compound & symmetry & system & method & phonon frequency below which 50% of the heat is carried for a grain size of 100 nm [cm⁻¹] & phonon frequency below which 90% of the heat is carried for a grain size of 100 nm [cm⁻¹] \\
\hline
half-Heusler BiGdNi & - & evaluated at temperature T = 300 K & r2SCAN & 74 & 119 \\
Ba2FO3Sc & No. 107 & evaluated at temperature T = 300 K & r2SCAN & 76 & 348 \\
LiO3Ta & No. 2 & evaluated at temperature T = 300 K & r2SCAN & 69 & 209 \\
FMnSbSr & No. 129 & evaluated at temperature T = 300 K & r2SCAN & 62 & 164 \\
Mn2Se3S & Pm & at 600 K & r2SCAN+rVV10 & 73 & 119 \\
Ag2Cr2S6Sb & No. 12 & evaluated at temperature T = 300 K & r2SCAN & 79 & 175 \\
Ho3CuGeS7 & P63 & at 300 K & r2SCAN & 43 & 95 \\
HfMg2O4 & No. 227 & evaluated at temperature T = 300 K & r2SCAN & 97 & 312 \\